Computed values

C at a Σ = 11 (332)[1-10] symmetric tilt GB in body-centred cubic Mo, energetically preferred site, 0.93 nm² of boundary area per solute atom by r²SCAN => r_min(C–Mo) measured from the solute 2.07 Å, net atomic charge of the C solute (Bader) -1.53 e, V_Voronoi of the C solute 9.9 Å³
isolated neutral Cu–Kr diatomic system, lowest state found, impact parameter b = 0, vs. Ecm by scalar-relativistic CCSD(T) (remark: not checked against measurements) => r_min at 1 eV 2.058 Å, r_min at 3 eV 1.804 Å, r_min at 10 eV 1.537 Å, r_min at 30 eV 1.289 Å, r_min at 100 eV 1.019 Å, r_min at 300 eV 0.803 Å
hydrogenated amorphous carbon (a-C:H) with 36% H (modelled as C96H54), one He atom, at one cell's bottleneck, centred 1.68 Å from the nearest atom of the undisturbed glass, closest contact He to H 1.77 Å by transition-state theory on r2SCAN+rVV10 (remark: not checked against measurements; the glass is a bond-switching model; uncertain by an order of magnitude or more; a real film may be far more permeable) => log10 P at 25 °C for that cell (dilute-gas permeability P in mol/(m·s·Pa)) -21.6, log10 P at 200 °C for that cell (dilute-gas permeability P in mol/(m·s·Pa)) -18.5, log10 P at 400 °C for that cell (dilute-gas permeability P in mol/(m·s·Pa)) -17.0
gas-phase dissociative electron attachment e⁻ + Pd(PMe3) → Pd⁻ + PMe3 by B2GP-PLYP-D3(BJ)//ωB97X-D3(BJ) (remark: not checked against measurements) => minimum energy thermochemically required for the reaction at 0 K 1.78 eV
gas-phase dissociative electron attachment e⁻ + Nb(O)Me2 → Nb(O)Me + CH3⁻ by B2GP-PLYP-D3(BJ)//ωB97X-D3(BJ) (remark: not checked against measurements) => minimum energy thermochemically required for the reaction at 0 K 3.02 eV
densified amorphous SiO2 network, one Ar atom, energetically preferred site in one glass model, centered 2.98 Å from the nearest atom of the unperturbed network, closest approach Ar–O at 3.06 Å by rev-vdW-DF2 on r2SCAN+rVV10 geometries (remark: not checked against measurements; the glass is a bond-switching model) => solution energy (relative to the free gas, negative if bound) -0.17 eV
bare monoclinic HfO2(-111), recoil ejection of O from the surface, kick 25° from the outward normal at a random open azimuth to the O atom, which has 2 O-Hf bonds to the surface and is outermost, 1.31 nm² cell at 0 K by r2SCAN+rVV10 on r2SCAN geometries (remark: not checked against measurements) => unrelaxed binding energy of O (cost of removal as a neutral atom, all atoms fixed) 9.91 eV
β-ZrF4 (-111) facet, reaction Zr* + F* + Zn(C2H5)2(g) → Zr(C2H5)* + ZnF(C2H5)(g) at a top Zr atom (originally bonded to 6 F), simulation cell with a 1.80 nm² cross-section parallel to the surface by HSE06-D3(BJ)//r2SCAN+rVV10 (remark: not checked against measurements) => reaction energy of ligand uptake 1.06 eV
reaction CClBr3(g) + e⁻ → CClBr2⁺(g) + Br⁻(g) + e⁻ by B2GP-PLYP-D3(BJ)//ωB97X-D3(BJ) (remark: not checked against measurements) => minimum energy thermochemically required for the reaction at 0 K 6.81 eV
a-InGaZnO4:O_i, charge 0, as a peroxide ion, with O bonded to Zn at 1.94 Å, In at 2.19 Å, and O bonded to In at 2.16 Å, In at 2.20 Å, In at 2.30 Å by r²SCAN (remark: a learned potential made the glass) => O–O bond length 1.500 Å, highest harmonic frequency from a partial Hessian of the defect atoms only 874 cm^-1, average net Bader charge on that O -0.71 e
gas-phase dissociation InF3(NCMe)⁺ → InF3 + MeCN⁺, NCMe: acetonitrile by ωB97M-V//ωB97X-D3(BJ) (remark: not checked against measurements) => reaction energy for dissociation at 0 K 1.68 eV
PH3 adsorbed on Ni-terminated δ-Ni2Si(100) (axes b < a < c) by optB88-vdW//rev-vdW-DF2 (remark: the same calculation in rev-vdW-DF2 missed its lab check) => chemisorption or physisorption energy (negative if bound) -1.51 eV
cubic Y2O3 (Ia-3), C substituting for O (CO), chemical potentials referenced to the elemental phases by HSE06 (remark: not checked against measurements) => defect formation energy at mid-gap 8.70 eV, q minimizing the formation energy E_f(q) at EF = Eg/2 above the VBM 2 e, ΔEf(q = +4) with the Fermi energy at the VBM -2.22 eV, ΔEf(q = +2) with the Fermi energy at the VBM 3.04 eV, ΔEf(q = 0) with the Fermi energy at the VBM 9.27 eV, ΔEf(q = -1) with the Fermi energy at the VBM 12.71 eV
BAs (F-43m), (111) ISF by r2SCAN with an RPA correction => fault energy per unit area 61.6 mJ/m²
Be-doped antipolar orthorhombic Pbca ZrO2 with 3.12% Be on the cation sites and 1.56% charge-compensating O vacancies on the O sites, cell and ions relaxed to zero stress, single Zr31BeO63 SQS cell by HSE06 on r2SCAN+rVV10 geometries (remark: not checked against measurements) => relative energy with respect to the ferroelectric Pca2_1 phase -3.7 meV per formula unit
Ge(111), with one H on each top Ge atom, band of the bend of GeH bonded to three Ge (2 modes per cell) at the reacting site before the step Ge-H* + HfCl4 → Ge-HfCl3* + HCl, 1.2 nm² cell by rev-vdW-DF2 => mean harmonic wavenumber weighted by IR intensity 533 cm^-1
Ca5Si3 (I4/mcm), r²SCAN geometry by r²SCAN (remark: the structure isn't fully relaxed) => resistivity–mean free path product for transport along a, constant-λ approximation 147 ×10⁻¹⁶ Ω m², ρλ along the c axis at constant λ 155 ×10⁻¹⁶ Ω m², product of bulk resistivity and electron mean free path ρ0λ (constant λ, conductivity averaged over directions) 150 ×10⁻¹⁶ Ω m²
Pca21-Hf0.5Zr0.5O2 (bulk), ordered alloy, at +1% biaxial strain in its (001) plane by PBEsol on r2SCAN+rVV10 geometries (remark: not checked against measurements) => optical permittivity normal to (001) 5.21
gaseous WCp, name: (cyclopentadienyl)tungsten by ωB97M-V//ωB97X-D3(BJ) (remark: not checked against measurements; a ground state's spin is unsure) => VDE (anion) 0.77 eV
MoSi2 thermal ALD with alternating Mo(C6H6)2 and SiH4 pulses, Mo(C6H6)2 first, on Si-terminated tetragonal MoSi2(112), doses: 10 Pa for 2 s then 100 Pa for 10 s, with 5 s purges by a mean-field microkinetic model on rev-vdW-DF2 (worse than guessing on published processes) (remark: this model missed its lab check; the model has no sink for the precursor's carbon, so any that stays limits growth; saturation is unsure, as dense layers rebuild the surface; no growth of MoSi2, with solid SiC favoured; that may be false, as this functional puts deposition too far uphill; the lack of growth may be false, as a ligand can't leave in the model) => net per-cycle Mo growth at 100 °C 0.00 atoms/nm², net per-cycle Si growth at 100 °C 0.00 atoms/nm²
MoP (P-6m2), isolated [0001] wire in vacuum, 0.48 nm in diameter,, 4 atoms per unit cell, composition Mo2P2 by RPBE on rescaled r2SCAN geometries (remark: this method missed its lab check on elements' work functions; partly reconstructed from the ideal cut; counted from a Fermi level inside its gap) => work function 3.70 eV
H2O adsorption complex on hydroxylated α-Al2O3(1-102) (4.1 terminal OH/nm², 4.1 bridging OH/nm²), 0.82 intact molecules per nm² by RPBE-D3//r2SCAN+rVV10 (remark: not checked against measurements) => E_slab+ads − E_slab − E_ads,free -1.69 eV
the intermediate in the aqueous cleavage of the Si-F bond of Si(SiH3)3-F (a cluster model of silicon after a halogen's etch) by water, 6 further explicit waters, in pure water, associative path; at this point: adduct by ωB97M-V/SMD//B3LYP-D4 => Wiberg bond index of the Si–F bond to the leaving group 0.48, IAO atomic charge at the Si centre 0.51 e, IAO partial charge of the leaving fluorine atom -0.61 e, Si-O WBO (newly formed bond) 0.17
gadolinium-doped ZrO2, monoclinic P21/c polymorph, 6.25% cation-site substitution, 1.56% of O sites vacant as compensation, film constrained in plane to the (111) net of the polar phase, biaxially strained by +2%, own lowest-energy orientation, alloy modeled by one Zr30Gd2O63 SQS by r2SCAN+rVV10 => ρ 6.113 g cm⁻³, effective phonon frequency of the polar modes 334 cm^-1